| formula | case | theory | remark | ΔE_B(Zn 1s, initial state) with respect to the pristine-film Zn average [eV] | initial-state contribution to the Zn 1s binding energy shift, referenced to the same atom with no defect present [eV] |
|---|---|---|---|---|---|
| low-density non-crystalline InGaZnO4 (mass density 5.53 g/cm³) | Zn atom (bonded to 4 O; 3.97 Å from the defect) at an O vacancy (charge 0; the missing O was bonded to 1 Ga and 2 Zn; nearest metals Zn at 1.7 Å, Ga at 1.9 Å, Zn at 2.5 Å, Zn at 3.3 Å and Ga at 3.8 Å) | DFT-r2SCAN | not checked against measurements; a learned potential made the glass; it may ionize in a larger cell; with the core hole its sign may differ | -0.10 | 0.04 |